Calculated properties

Mn2V7O11 [P-1] / r2SCAN+U / formation energy -2.29 eV per atom
Cs2ZrSe3 [Cmcm] / r2SCAN / formation energy -1.64 eV per atom
CsCoFeO4 [I-4] / HSE06 / formation energy -1.43 eV per atom
CsPtPS4 [I4/mcm] / PBE / formation energy -0.67 eV per atom
Ni7Sn8 [P2/m] / r2SCAN / formation energy -0.18 eV per atom
CsAgAu2Te2 [Cccm] / r2SCAN+rVV10 / formation energy -0.41 eV per atom
TbScS3 [Cmcm] / r2SCAN / formation energy -2.32 eV per atom
NaVCl3 [Cmcm] / r2SCAN / formation energy -1.76 eV per atom
SiAsH6I [Cm] / r2SCAN+D4 / formation energy -0.03 eV per atom
KMnCrSe2 [I-4m2] / HSE06 / formation energy -1.04 eV per atom
Zr2Nb2Pb2C3 [P-3m1] / r2SCAN / formation energy -0.60 eV per atom
La4Zr3O12 [R3] / r2SCAN / formation energy -3.67 eV per atom
KCuHg(CN)3 [C2/m] / r2SCAN+rVV10 / formation energy 0.16 eV per atom
NaCu4As2 [R-3m] / r2SCAN+rVV10 / formation energy -0.18 eV per atom
YHfSbO6 [P-1] / r2SCAN / formation energy -3.02 eV per atom
PbCl4 (lead tetrachloride) [R-3m] / PBE / formation energy -0.73 eV per atom